Computed values

| Crystal | Space group | Case | Method | Remark | A_iso(¹⁷⁷Hf) [MHz] | ¹⁷⁷Hf dipolar HFC A_dip (A∥ = A_iso + 2A_dip) [MHz] |
|---|---|---|---|---|---|---|
| polar orthorhombic HfO2 | No. 29 | Ti atom occupying a Hf lattice site neighboring the O vacancy, charge -1, spin 1/2, on the O site with 4 Hf at a mean 2.18 Å, about C1 symmetry, nucleus: Hf with 7 O at 2.03 to 2.25 Å, 3.91 Å from the atom with the most spin | PBEsol on HSE06 geometries | hardly checked against measurements for such a metal; the electron may be partly the host's own; the isotropic part lacks core polarization | 6.88 | 0.39 |